* an As vacancy near the interface of Al2O3 on In0.5Ga0.5As(110), 5.0 Å into the In0.5Ga0.5As from interface 1, the upper (110) face of In0.5Ga0.5As against Al2O3, at a site bonded to 2 Ga + 2 In, Fermi level at the VBM of In0.5Ga0.5As, against grey As: DFT-HSE06 (remark: one site in one model; includes a wider rearrangement of the stack; not checked against measurements) defect formation energy in charge state +1 2.24 eV, defect formation energy in charge state -1 3.25 eV